DFT results

CoMn (space group #123), (110) biaxial strain, ε = -1% / DFT (PBEsol) / net magnetic moment: 0.39 μB/atom